Computed values

LDA run on wurtzite Al0.67Sc0.33N with Ca on 8.33% of the cation sites and Hf on 8.33% of the cation sites, stress-free, one quasi-random Al24Sc16Hf4Ca4N48 cell, single domain (remark: not checked against measurements) finished: stiffness tensor element c11 = 271 GPa, stiffness tensor element c12 = 172 GPa, stiffness tensor element c13 = 140 GPa, stiffness tensor element c33 = 104 GPa, stiffness tensor element c44 = 113 GPa
LDA run on ZnO (wurtzite), Ca content 41.7% of cation sites, no applied stress, one SQS realization with cell contents Zn28Ca20O48, uniformly poled (one domain) (remark: not checked against measurements) finished: stiffness tensor element c11 = 164 GPa, stiffness tensor element c12 = 117 GPa, stiffness tensor element c13 = 102 GPa, stiffness tensor element c33 = 95 GPa, stiffness tensor element c44 = 38 GPa
r2SCAN run on polar orthorhombic (Pca21) Hf0.5Zr0.5O2, coherently strained (001) film, -1% biaxial, disorder represented by one Hf16Zr16O64 quasirandom cell, single ferroelectric domain, 1-axis long, 3-axis parallel to the fluorite-referenced polarization (remark: not checked against measurements) finished: stiffness tensor element c11 = 419 GPa, stiffness tensor element c22 = 411 GPa, stiffness tensor element c33 = 411 GPa, stiffness tensor element c23 = 141 GPa, stiffness tensor element c13 = 125 GPa, stiffness tensor element c12 = 172 GPa
r2SCAN run on GaN (wurtzite), B content 16.7% of cation sites, (0001) film, 0% biaxial strain, one Ga40B8N48 SQS, single-domain (remark: not checked against measurements) finished: stiffness tensor element c11 = 402 GPa, stiffness tensor element c12 = 140 GPa, stiffness tensor element c13 = 99 GPa, stiffness tensor element c33 = 399 GPa, stiffness tensor element c44 = 109 GPa
LDA run on GaN (wurtzite), Lu content 16.7% of cation sites, (0001) film, +3% biaxial strain, one Ga40Lu8N48 SQS, single-domain (remark: not checked against measurements) finished: stiffness tensor element c11 = 269 GPa, stiffness tensor element c12 = 106 GPa, stiffness tensor element c13 = 105 GPa, stiffness tensor element c33 = 246 GPa, stiffness tensor element c44 = 89 GPa
r2SCAN+rVV10 run on polar orthorhombic Hf0.5Zr0.5O2 (space group 29) with cation-site Al at 6.25% and compensating O vacancies on 1.56% of the O sublattice, coherently strained (001) film, +1% biaxial, disorder represented by one Hf15Zr15Al2O63 quasirandom cell, single ferroelectric domain, 1-axis long, 3-axis parallel to the fluorite-referenced polarization (remark: not checked against measurements) finished: stiffness tensor element c11 = 284 GPa, stiffness tensor element c22 = 378 GPa, stiffness tensor element c33 = 383 GPa, stiffness tensor element c23 = 126 GPa, stiffness tensor element c13 = 89 GPa, stiffness tensor element c12 = 102 GPa
r2SCAN+rVV10 run on wurtzite ZnO with Mg on 4.17% of the cation sites, stress-free, one quasi-random Zn46Mg2O48 cell, single domain (remark: not checked against measurements) finished: stiffness tensor element c11 = 211 GPa, stiffness tensor element c12 = 133 GPa, stiffness tensor element c13 = 117 GPa, stiffness tensor element c33 = 220 GPa, stiffness tensor element c44 = 37 GPa
r2SCAN+rVV10 run on wurtzite Al0.67Sc0.33N with Mg on 8.33% of the cation sites and Si on 8.33% of the cation sites, stress-free, one quasi-random Al24Sc16Si4Mg4N48 cell, single domain (remark: not checked against measurements) finished: stiffness tensor element c11 = 298 GPa, stiffness tensor element c12 = 145 GPa, stiffness tensor element c13 = 130 GPa, stiffness tensor element c33 = 190 GPa, stiffness tensor element c44 = 98 GPa